At the HSE06 with spin–orbit coupling level, holes in Ba2AgScO4 (P4/mmm) shows a 900 K Seebeck coefficient when doped to 1e+18 carriers per cubic centimeter of 807 μV/K, a 900 K Seebeck coefficient when doped to 1e+19 carriers per cubic centimeter of 609 μV/K, a 900 K Seebeck coefficient when doped to 1e+20 carriers per cubic centimeter of 414 μV/K and a 900 K Seebeck coefficient when doped to 1e+21 carriers per cubic centimeter of 233 μV/K.
According to DFT-r2SCAN, BeGeN$_2$ (Pna2$_1$) has an elastic constant C$_{11}$ of 444 GPa, an elastic constant C$_{12}$ of 114 GPa, an elastic constant C$_{13}$ of 76.8 GPa, an elastic constant C$_{22}$ of 428 GPa, an elastic constant C$_{23}$ of 72.0 GPa and an elastic constant C$_{33}$ of 483 GPa.
When BeS (F-43m) is measured, the bulk modulus is 105 GPa. According to DFT-r2SCAN, zincblende beryllium sulfide (F$\bar{4}$3m) has a wavenumber shift per unit pressure of the highest-lying mode of 8.6 cm-1/GPa, a Grüneisen parameter γ$_i$ of the highest-wavenumber mode of 1.49, a γ$_{min}$ for phonon modes with ω ≥ 50 cm-1 of 1.49 and a volumetric elastic modulus of 97 GPa.
According to DFT-r2SCAN, the Zr-Al compound Zr$_3$Al$_2$ (P4$_2$/mnm) (remark: without LO-TO splitting) has a highest Γ-point phonon frequency of 393 cm⁻¹.
At the DFT-r2SCAN level, the calcium silver germanide CaAg$_2$Ge$_2$ (I4/mmm) (remark: without LO-TO splitting) shows a highest Γ-point phonon frequency of 260 cm⁻¹.
At the DFT-r2SCAN level, hafnium oxysulfide (P2$_1$3) shows a 1D u$_{rms}$(Hf) at 0 K of 0.028 Å, a 1D u$_{rms}$(O) at 0 K of 0.053 Å and a 1D u$_{rms}$(S) at 0 K of 0.045 Å.
According to HSE06 with spin–orbit coupling, electrons in BaGaSbO5 (C2/c) has a 900 K Seebeck coefficient when doped to 1e+18 carriers per cubic centimeter of -498 μV/K, a 900 K Seebeck coefficient when doped to 1e+19 carriers per cubic centimeter of -303 μV/K and a 900 K Seebeck coefficient when doped to 1e+20 carriers per cubic centimeter of -128 μV/K.
At the r2SCAN+rVV10 and r2SCAN level, Ba$_3$I$_2$S$_4$ (C2/c) shows a frequency of the strongest IR mode of 172 cm⁻¹, an infrared intensity I$_{IR}$ of the strongest IR-active phonon of 268 km/mol, a total IR intensity of 1206 km/mol and a maximum polar-mode LO frequency ω$_{LO}$ of 215 cm⁻¹.